Computed values

When interstitial Au in alpha-Ga2O3 (R-3c) is calculated with DD-RSH-CAM (remark: this charge state isn't settled), the closest gold–oxygen distance, charge state +1 is 2.07 Å and the closest gold–oxygen distance, charge state -1 is 2.28 Å. We ran r²SCAN on an Au-for-Zr substitution in ZrSiO4 (I41/amd) and found that its closest gold–oxygen distance, charge state +3 is 1.98 Å, its off-center distance of the Au dopant, charge state +3 is 0.43 Å, its closest gold–oxygen distance, charge state +1 is 2.02 Å, its off-center distance of the Au dopant, charge state +1 is 0.41 Å, its closest gold–oxygen distance, charge state 0 is 2.02 Å and its off-center distance of the Au dopant, charge state 0 is 0.34 Å. We ran r²SCAN on interstitial Au in Zn2SnO4 (P4122) (remark: the guest may have taken a host atom's site; this charge state isn't settled) and found that its closest gold–oxygen distance, charge state +3 is 2.01 Å.